First-principles data

Within PBEsol, a single Mo adatom on Cu(111) with Co in a quarter of its top layer (remark: functionals disagree on its spin; the added element's arrangement is assumed) is found to have a closest Cu separation at the diffusion saddle point (lowest-barrier hop) of 2.48 angstrom, an elevation above the unadsorbed surface's outermost atom at the activated state of the easiest hop of 1.93 angstrom, a Bader charge at the saddle point for the most favorable hop of 0.41 e and a Hirshfeld spin moment (absolute value) of the diffusing adatom at the top of the lowest hopping barrier of 3.64 Bohr magnetons.
Within r2SCAN+rVV10, one Cu adatom on surface-alloyed Al(111) (top-layer atomic ratio Cu:Al = 1:3) (remark: the adatom is partly embedded, or the surface buckles under it; the added element's arrangement is assumed) is found to have a d_min(adatom–Cu) at the lowest-energy adsorption site of 2.32 angstrom, a perpendicular height over the clean surface's highest atom, in the most favorable site of 0.70 angstrom and a Hirshfeld spin moment (absolute value) of the adsorbed atom at its global-minimum adsorption site of 0.00 Bohr magnetons.